DD-PBE0 on HSE06 geometries predicts that a selenium-on-arsenic substitution adjacent to a vacancy on the gallium sublattice in zinc-blende GaAs (F-43m) (charge -1, spin 1/2, about Cs symmetry, nucleus: Ga with 4 As at 2.43 to 2.48 Å, 2.43 Å from the atom with the most spin, mean of 2 alike) (remark: probably depends on the cell's size; rough, as it's sensitive to the k-mesh; the isotropic part lacks core polarization) has an A_iso(⁶⁹Ga) of -20.7 MHz and an axial hyperfine coupling constant b of ⁶⁹Ga (with A∥ = a + 2b) of 2.02 MHz.
PBEsol on HSE06 geometries predicts that a calcium-on-gallium substitution in wurtzite GaN (charge +1, spin 1, about Cs symmetry, nucleus: Ga with 4 N at 1.91 to 1.98 Å, 1.98 Å from the atom with the most spin, mean of 2 alike) (remark: the isotropic part lacks core polarization) has an A_iso(⁶⁹Ga) of -28.4 MHz and an axial hyperfine coupling constant b of ⁶⁹Ga (with A∥ = a + 2b) of 0.78 MHz.
HSE06 hybrid DFT gives a calcium-on-gallium substitution adjacent to a lithium-on-gallium substitution in beta-Ga2O3 (charge 0, spin 1/2, on the Ga site with 4 O at a mean 1.84 Å and the Ga site with 6 O at a mean 2.00 Å, about C1 symmetry, nucleus: Ga with 4 O at 1.79 to 2.00 Å, 2.77 Å from the atom with the most spin) (remark: the isotropic part lacks core polarization) an A_iso(⁶⁹Ga) of -27.3 MHz and an axial hyperfine coupling constant b of ⁶⁹Ga (with A∥ = a + 2b) of 1.43 MHz.
r²SCAN on HSE06 geometries predicts that Si on Ga's site next to interstitial H in zinc-blende GaP (F-43m) (charge +1, spin 1/2, about C3v symmetry, nucleus: Ga with 4 P at 2.35 to 2.36 Å, 5.68 Å from the atom with the most spin, mean of 3 alike) (remark: this charge is never the stable one; the isotropic part lacks core polarization; in a test radical the isotropic part was over 25% off the all-electron value) has an A_iso(⁶⁹Ga) of 33.0 MHz and an axial hyperfine coupling constant b of ⁶⁹Ga (with A∥ = a + 2b) of 2.39 MHz.